At the transition-state theory on r²SCAN+rVV10 level, bis(ethylbenzene)molybdenum adsorbed on a full inhibitor layer of bis(dimethylamino)dimethylsilane (bound by SiMe2(NMe2)2 → SiC6H17N2* + ½ H2; 2.0 per nm²) on clean Mo(110) surface (1.54 nm² supercell) (remark: not checked against measurements; a structure isn't fully relaxed; with estimated vibrations) shows a Arrhenius activation energy of molecular desorption (250 °C) of 0.76 eV, a log10 of the prefactor of molecular desorption in s⁻¹ (250 °C) of 18.4, a log10 of the rate constant of molecular desorption in s⁻¹ (150 °C) of 9.4, a log10 of the rate constant of molecular desorption in s⁻¹ (250 °C) of 11.1 and a log10 of the rate constant of molecular desorption in s⁻¹ (350 °C) of 12.3. At the rev-vdW-DF2 level, O in place of one Rh atom 0.7 Å below the stepped Rh(211) surface (O relaxes off the site) (remark: metastable, as the impurity lies lower away from the site) shows a height of O above the clean surface's top atoms of 0.17 Å, a displacement of O from the lattice site of 2.03 Å, a distance from O to the nearest Rh of 1.87 Å, a Bader charge of O of -0.69 e and a largest displacement of a host atom of 0.12 Å. According to HSE06 on r²SCAN geometries, an In atom (bonded to 6 O; 2.59 Å from the defect) at interstitial H (charge -1; as a hydroxyl; nearest metals In at 2.6 Å, In at 2.7 Å, Ga at 2.8 Å, In at 2.8 Å and In at 3.0 Å) in amorphous phase of InGaZnO<sub>4</sub> (270 K/ps quench) (remark: such values missed their lab check, which had only other elements; a learned potential made the glass; metals trap two of the electrons, and in HSE06 such forms are almost never as stable as charge +1; includes a lasting rearrangement of the glass) has a quadrupole coupling C_Q of ¹¹⁵In of -194 MHz. At the ωB97X-D3(BJ) level, gaseous Bi(NH2)2⁻ (singlet, anion of: diamidobismuth) shows a Hirshfeld charge on the Bi atom of -0.31 e and a Hirshfeld charge on each amido ligand of -0.35 e. According to DFT (r2SCAN), Pt (Fm-3m) (in shear on (111) along [-1-12], other stresses relaxed) (remark: a lower, probably false magnetic state was set aside) has a stiffness of the softest long-wavelength acoustic wave (at 3.5% shear strain) of 18.0 GPa. According to r²SCAN+rVV10, the reaction O-H* + AlMe2(OiPr) → O-AlMe(OiPr)* + CH4 (AlMe2(OiPr) = isopropoxodimethylaluminium) at a full inhibitor layer of (dimethylamino)trimethylsilane (bound by SiMe3(NMe2) + H* → SiC3H9* + C2H7N; 2.7 per nm²), less one molecule per cell, on amorphous Al<sub>2</sub>O<sub>3</sub> with 7.2 OH/nm² (1.11 nm² supercell) (remark: one patch of a glass that a learned potential made; the slab has a lower form) has a Bader charge of the reacting O atom at the transition state of -1.57 e, a Bader charge of the reacting H atom at the transition state of 0.47 e, a Bader charge of the reacting Al atom at the transition state of 2.49 e and a Bader charge of the reacting C atom at the transition state of -0.68 e. At the HSE06 on r²SCAN geometries level, Si<sub>3</sub>Ge in the P-4m2 structure with 4.17% Al occupancy of the Si sublattice (1.5×10²¹ cm⁻³) (ordered alloy, periodic array of neutral dopants, site beside 2 Si and 2 Ge, at the undoped r2SCAN lattice, site symmetry mm2, no spin-orbit coupling) (remark: not checked against measurements; another form is close in energy, and other methods may prefer it) shows a Fermi level below the valence band edge (undoped host with as many holes in jellium) of 0.434 eV. According to DFT (r2SCAN), a self-supporting film (orientation (110), thickness 1.06 nm) of IrAl (Pm-3m) (5-monolayer film, J ∥ [1-10], 300 K) (remark: not checked against measurements) has a ballistic conductance per width of 7.23 G₀/nm, a ballistic conductance per cross-sectional area of 0.529 ×10¹⁵ S/m², a ratio to the bulk's ballistic conductance per area of 1.73 and a ratio to the bulk's conductivity (at the same constant relaxation time) of 1.49. According to HSE06 on r²SCAN geometries, heavily doped Ge (Fd-3m) with P substituting for 0.781% of the host atoms (3.4×10²⁰ cm⁻³) (regularly spaced neutral dopants, constrained to the pristine r2SCAN cell, no SO coupling, CBM assigned to the L point) (remark: this method missed its lab check) has a rise of the absorption edge (undoped host with as many electrons in rigid bands) of 0.358 eV, an optical effective mass (undoped host with as many electrons in rigid bands) of 0.146 m_e and a unscreened plasma energy (undoped host with as many electrons in rigid bands) of 1.80 eV. At the DFT (r2SCAN) level, a Zn atom (bonded to 4 O; 3.57 Å from the defect) at interstitial H (charge -1; as a hydroxyl; nearest metals Zn at 2.4 Å, Zn at 2.5 Å, In at 2.7 Å, Zn at 2.8 Å and Zn at 3.3 Å) in amorphous In-Ga-Zn-O (In:Ga:Zn = 1:1:2) (remark: such values missed their lab check; a learned potential made the glass; metals trap two of the electrons, and in HSE06 such forms are almost never as stable as charge +1; includes a lasting rearrangement of the glass) shows a quadrupole coupling C_Q of ⁶⁷Zn of 17.8 MHz and a field-gradient asymmetry η of 0.60. At the rev-vdW-DF2 on r²SCAN+rVV10 geometries level, one Mo atom on free-standing pristine monolayer 1H-MoS2, at 6% biaxial tension (remark: not checked against measurements; may not be converged; assumes that the spin changes freely) shows a barrier to pass through the sheet from its deepest site of 2.11 eV. At the r²SCAN on rescaled RPBE geometries level, F bound to a monovacancy in Co (Fm-3m) (ferromagnetic state, vacancies in thermal equilibrium, HF and H<sub>2</sub> partial pressures both 1 bar, provided no compound forms) (remark: not checked against measurements; this functional tends to overestimate metals' moments) shows a log10 of the solubility in F atoms per host atom (100 °C) of -45.6, a log10 of the solubility in F atoms per host atom (400 °C) of -26.5 and a log10 of the solubility in F atoms per host atom (800 °C) of -17.6.